The (100) face of Fe₄YSi₂ [P4₂/mnm] (3.5 Å thick film) was studied in HISS, where its net magnetic moment μ equals 1.60 μB/atom.
Within PBEsol, the (101) face of Ga₂Ir₃Fe [P4/mmm] (5.7 Å thick film) is found to have a net magnetic moment μ of 0.62 μB/atom.
Within PBEsol, the (112̄0) face of Ni₂CoFe [P3̄m1] (7.4 Å thick film) is found to have a net magnetic moment μ of 1.43 μB/atom.
Within PBEsol, Ag₂Co₈Nb₅Ti [P2/m] is found to have a net magnetic moment μ of 0.27 μB/atom.
Within HSE06, the (010) face of CrZr₂N₃ [Immm] (6.7 Å thick film) is found to have a net magnetic moment μ of 0.50 μB/atom.
Within v2-sregTM, the (100) face of IrMnCaGe₂ [I4̄m2] (6.0 Å thick film) is found to have a net magnetic moment μ of 0.68 μB/atom.
Within r2SCAN, the (111) face of Ni (10.0 Å thick film) is found to have a net magnetic moment μ of 0.74 μB/atom.
Within SOGGA, NiCoRu [C2/m] is found to have a net magnetic moment μ of 0.56 μB/atom.
The (10-11) surface of Rh4NiSi2 [R-3m] (10.3 Å film) was studied in PBEsol, where its net magnetic moment μ equals 0.12 μB/atom.
FeCo2Ni2 [R3m] was studied in r2SCAN, where its net magnetic moment μ equals 1.57 μB/atom.
Ir₇CoFe₄ [Cmmm] was studied in r2SCAN (remark: not the ground state), where its net magnetic moment μ equals 1.20 μB/atom.
The (010) surface of FeIr5 [Cm] (5.4 Å film) was studied in PBEsol, where its net magnetic moment μ equals 0.52 μB/atom.
The (101) face of Al₄Fe₅W [P4/mmm] (11.3 Å thick film) was studied in PBEsol, where its net magnetic moment μ equals 0.36 μB/atom.
Within r2SCAN, the (100) face of triclinic WCuO₄ (4.6 Å thick film) (remark: not the ground state) is found to have a net magnetic moment μ of 0.17 μB/atom.
Within PBEsol, Al₆Pt₂Ti₃Ta [P3m1] is found to have a net magnetic moment μ of 0.03 μB/atom.
Within PBEsol, the (112̄0) face of Co₃Mn [P6̄m2] (3.7 Å thick film) (remark: doubtful: the cells may differ in a second way, such as a distortion that only some of them made, so their differences needn't come from the stated change) is found to have a net magnetic moment μ of 2.20 μB/atom.
The (112̄0) face of RhTaBaO₆ [P312] (7.9 Å thick film) was studied in LDA, where its net magnetic moment μ equals 0.07 μB/atom.
The (101̄0) face of Ir₂Cr [P6̄2m] (6.2 Å thick film) was studied in TM, where its net magnetic moment μ equals 0.52 μB/atom.
The (112̄0) face of Ni₂PdCo₃ [P3m1] (3.8 Å thick film) was studied in r2SCAN, where its net magnetic moment μ equals 1.34 μB/atom.
Within vdW-DF-C09, GaCr₂V₂Se₈ [Imm2] is found to have a net magnetic moment μ of 0.68 μB/atom.
WFe2Ni [I-4m2] was studied in SOGGA, where its net magnetic moment μ equals 0.71 μB/atom.
The (10-10) surface of UCoSn [P-62m] (6.0 Å film) was studied in PBEsol, where its net magnetic moment μ equals 0.62 μB/atom.
Within AM05, Nb5CrMn4 [P4/mmm] is found to have a net magnetic moment μ of 0.05 μB/atom.
Within PBEsol, the (010) face of Cu₃NiPt [Imm2] (3.5 Å thick film) is found to have a net magnetic moment μ of 0.12 μB/atom.
Within GAM, the (101̄0) face of D019 GaFe₃ [P6₃/mmc] (4.4 Å thick film) is found to have a net magnetic moment μ of 1.91 μB/atom.
Within PBEsol, a (110) thin film of Mn₃MoTi₂ (film thickness ~8 Å) is found to have a net magnetic moment μ of 0.36 μB/atom.
Within r2SCAN, the (101) face of ZrCu₂F₈ [I422] (14.1 Å thick film) is found to have a net magnetic moment μ of 0.18 μB/atom.
Within r²SCAN+D3(BJ)-ATM, the (110) face of VK₂Br₆ [C2/m] (11.7 Å thick film) is found to have a net magnetic moment μ of 0.11 μB/atom.
Within PBEsol, a (101) thin film of AlCr₄V (film thickness ~8 Å) is found to have a net magnetic moment μ of 0.00 μB/atom.
PtPd₅FeCr [Amm2] was studied in PBEsol, where its net magnetic moment μ equals 0.88 μB/atom.
Within r2SCAN, the (101) face of Au₄Fe [I4/mmm] (8.4 Å thick film) is found to have a net magnetic moment μ of 0.66 μB/atom.
Within PBEsol, MnSrBa₂SO₅ [I4mm] is found to have a net magnetic moment μ of 0.10 μB/atom.